With r2SCAN meta-GGA, we obtain for VW4Ge3 in I4/mcm (-1.5% biaxial strain in the (001) plane) a strain energy Es of 10.90 meV/atom and a mean in-plane stress σ∥ (positive = tensile) of -7.840 GPa.
With HSE06 hybrid DFT, we obtain for FrLiHgSe2 in I-4m2, no. 119 a strong-absorption onset (α = 10 μm⁻¹) of 2.864 eV, a reflectance at 589 nm of 19.97 %, a RI at 589 nm of 2.583, an extinction coefficient k at 589 nm of 0.271, a RI at 193 nm of 2.235 and an extinction coefficient k at 193 nm of 1.653.
With PET-OMat-S (machine-learned potential), we obtain for Ca4Bi2O in I4/mmm (+4.5% biaxial strain in the (100) plane) a strain energy Es of 27.80 meV/atom and a mean in-plane stress σ∥ (positive = tensile) of 3.401 GPa.
With vdW-DF3-opt2, we obtain for C6H8As2O4 in P21/c a V/N of 11 Å^3/atom.
With DFT (PBEsol), we obtain for V3W5 in Im-3m, no. 229 (uniaxial strain ε = +1.2% along [111]) (remark: doubtful) a strain energy Es of 1.741 meV/atom.
With MACE-MPA-0 (machine-learned potential), we obtain for Fe5Co2 in C2/m, no. 12 (uniaxial strain ε = +1.5% along [010]) a strain energy Es of 1.386 meV/atom and an applied uniaxial stress (σ > 0 for tension) of 2.486 GPa.
With rVV10, we obtain for VSnTeS2Se in Cm, no. 8 (same cell size and shape as NbSnTeS2Se) a magnetic moment per atom of 0.1 μ_B/atom.
With r2SCAN meta-GGA, we obtain for SrMg2Sb2O8 in P-3, no. 147 a calculated E_gap of 3.0 eV.
With vdW-DF2, we obtain for Ba2MgF6 in I4/mmm, no. 139 an effective mass of electrons of 0.53 m_0.
With TASK, we obtain for Li3Hg2In3Se8 in P-4, no. 81 a hole effective mass (harmonic mean over directions) of 0.548 m_0.
Calculations on Ta3Ga4 in Immm, no. 71 with PET-OMat-S (machine-learned potential) (remark: without LO-TO splitting) yield an ω_max(Γ) of 252 cm⁻¹.
Calculations on Zr5Tl in P-62m, no. 189 with PET-OMat-S (machine-learned potential) yield a VRH shear modulus G of 42.70 GPa, a Young's modulus (Voigt–Reuss–Hill average) of 110.5 GPa, a relative total energy (Cmmm phase taken as zero) of 47.58 meV/atom, a νH of 0.294, a longitudinal acoustic velocity (polycrystalline average) of 4.302 km s⁻¹ and a polycrystalline shear wave velocity of 2.325 km s⁻¹.
Calculations on Cu3Al5 in C2/m, no. 12 with optB86b-vdW yield a density of electronic states g(E) within roughly 0.2 eV on either side of the Fermi level of 0.323 states/eV per atom.
Calculations on InAlSbAs in Pmm2 with r2SCAN meta-GGA yield a crystallographic density Dx of 4.894 g/cm3, an average nearest-neighbour interatomic distance of 2.610 Å, a unit cell dimension a of 4.324 Å, a cell length b of 4.340 Å, a unit-cell parameter c of 18.36 Å and an average distance from the Al site to its 4 nearest neighbors of 2.588 Å.
With MS-B86bl, we obtain for MnNiZn6 in Fm-3m (remark: not the ground state) a density of electronic states g(E) within roughly 0.2 eV on either side of the Fermi level of 0.461 states/eV per atom, a near-EF spin polarization of -17.19 % and a largest local magnetic moment (spin contribution) of 2.929 μB.
Calculations on CdPb4S5 in I4/mmm, no. 139 (uniaxial strain ε = +2% along [100]) with evGW@r2SCAN yield a calculated smallest valence-to-conduction band gap at the same k-point of 1.327 eV.
With DFT-LDA, we obtain for La2Ir4GeSi3 in P-4m2, no. 115 (-3.6% isotropic strain within the (001) plane) a density of electronic states g(E) within roughly 0.2 eV on either side of the Fermi level of 0.601 states/eV per atom.
Calculations on Na2CuCl3 in I4/mmm, no. 139 with SCAN yield an enthalpy of formation of -1.5 eV/atom.
With WC, we obtain for Pb3ZrTiRuO9 in Amm2, no. 38 (+2.4% isotropic strain within the (100) plane) a magnetic moment per atom of 0.1 μ_B/atom.
With WC, we obtain for HgMg2S2Te in P3m1, no. 156 (uniaxial strain ε = -0.5% along [0001]) a calculated E_gap of 0.0 eV.
With SCAN, we obtain for CaAs in P-62m, no. 189 (remark: doubtful: the gap is so narrow that the bands may be crossed or inverted) a calculated E_gap of 0.1 eV.
Calculations on Au2GeSe3 in Cc, no. 9 with DFT (PBEsol) yield a calculated smallest valence-to-conduction band gap at the same k-point of 0.651 eV.
Calculations on SrCaAg4Ge2S8 in P222, no. 16 with rev-vdW-DF2 yield a calculated smallest valence-to-conduction band gap at the same k-point of 0.238 eV.
Calculations on Hg2ZnSTe2 in I-4m2 with r2SCAN meta-GGA yield a V/N of 30 Å^3/atom.